r2SCAN+rVV10 run on B2 Ba1 O7 Sb2 [R32] finished: bulk modulus B0 = 85 GPa
RPBE run on (001) Fe2 Si2 Zr1 surface [I4/mmm] (remark: on the Zr side of (001), next to Si and Zr) finished: dissociative adsorption barrier of gas-phase H2 (RPBE) = 0.55 eV, dissociation barrier of adsorbed H2 (RPBE) = 0.66 eV, RPBE transition-state energy for H2 dissociation = 0.55 eV, final-state energy EFS for H2 dissociation (adjacent fragments, RPBE) = 0.00 eV
DFT (PBEsol) run on (104) Cu2 Ge2 Th1 surface [I4/mmm] finished: surface energy σ = 1.24 J m⁻²
DFT (r2SCAN) run on pyrochlore Y2Ti2O7 [Fd-3m] finished: depth of the hole polaron level = 1.38 eV, EST (hole) = 0.42 eV, depth of the self-trapped hole level on O = 1.38 eV
DFT (r2SCAN) run on CaNd5In3 [P-62m], (10-11) surface finished: surface energy σ = 0.98 J m⁻²
DFT (r2SCAN) run on HoAl3 [Pm-3m], face: (0 0 1), rich: Al finished: E_surf of the energetically preferred (001) termination in the Al-rich limit = 1.26 J m⁻², (001) work function (most stable termination, Al-rich limit) = 3.30 eV
DFT (r2SCAN) run on Mn1 Si2 Sr1 [Cmcm] finished: average formation energy E_f for a vacancy set = 0.88 eV
G0W0 with spin-orbit coupling run on AgCd2AlSe2S2 [Cm] finished: calculated bandgap energy = 1.84 eV